First-principles data

Formula & Method & ΔE vs. initial structure [eV] \\
\hline
Si: the Si(001) surface with 1 As, 2 Cl and 2 H added, structure 2ea2e0 & r²SCAN & -0.97 \\
HfO2: monoclinic HfO2 with 1 C, 1 F and 3 H added, and 1 O removed, structure 1c6602 & r²SCAN & -4.90 \\
SiO2: α-quartz with 1 O and 3 H added, and 1 Si removed, structure 9367d2 & r²SCAN & -11.82 \\
In2O3: In2O3 with 3 O and 1 H added, in charge state −1, structure a420af & PBEsol & 1.04 \\
Al2O3: the α-Al2O3(0001) surface with 2 F and 2 H added, structure 90a8a5 & PBEsol & 0.27 \\
AlN: AlN with 2 C and 1 H added, structure e828e7 & PBEsol & -4.98 \\
GaN: GaN with 2 Mg, 1 O and 2 H added, and 2 Ga and 1 N removed, in charge state −1, structure 434a8d & r²SCAN & -3.01 \\
SiC: 4H-SiC with 2 Al, 1 C and 1 N added, and 2 Si removed, in charge state −2, structure 60666f & PBEsol & 0.49 \\